Computed values

rock-salt yttrium monoantimonide, under 2 GPa | DFT-PBEsol | theoretical band gap: 0.00 eV
IrO6Pb2Sr in Fm-3m, No. 225, under 12 GPa | DFT-PBE | density of states within about 0.2 eV of the Fermi level: 0.535 states/eV per atom
GaInSSe in P-6m2, No. 187, biaxial ε_∥ = +1.5%, (0001) plane | PBE+D3(BJ) | strain normal to the (0001) plane: -1.112 %
In5GaP6 in Pm, -3% uniaxial strain along [010] | DFT (LDA) | lattice constant a: 7.134 Å | lattice constant b: 3.949 Å | lattice constant c: 10.04 Å | density: 4.872 g/cm³ | mean distance to the nearest neighbour: 2.451 Å | shortest distance from P to its first shell of neighbours: 2.349 Å
MnNiP in P-62m, No. 189, biaxial ε_∥ = +1.6%, (0001) plane | DFT-PBE | net moment: 0.79 μB per atom
CdNa2O4Si in C2221, No. 20 | DFT-r2SCAN | lattice constant a: 7.815 Å | lattice constant b: 8.187 Å | lattice constant c: 7.063 Å | density: 3.682 g/cm³ | mean distance to the nearest neighbour: 1.864 Å
MgSe2Zn in R3m, No. 160, +0.5% [11-20] uniaxial strain | PET-OMat-S+D3(BJ) (machine-learned potential) | energy relative to the unstrained cell: 0.115 meV/atom | uniaxial stress, positive in tension: 0.295 GPa
fluorite-type tin(IV) oxide, at the lattice parameters of ZrO2 | vdW-DF-cx | bulk modulus: 226 GPa [measured: unstrained SnO2 (rutile, P42/mnm): bulk modulus 212.3 GPa]
Al2Se2ClBr in Pmm2, -1.2% biaxial strain in the (001) plane | PBE+D3(BJ) | energy relative to the unstrained cell: 2.772 meV/atom | mean in-plane stress, positive in tension: -1.597 GPa
AgFeF4 in Cmmm, -1% uniaxial strain along [100] | MACE-MPA-0 (machine-learned potential) | energy relative to the unstrained cell: 0.534 meV/atom | uniaxial stress, positive in tension: -1.113 GPa
Co3PdPt2 in P4/mmm, No. 123 | SevenNet-l3i5 (machine-learned potential) | lowest optical phonon at the zone centre (negative if imaginary): 59.88 cm⁻¹
Zn4BiVO8 in C2/m | PBE+U | largest spin moment on one atom: 0.960 μB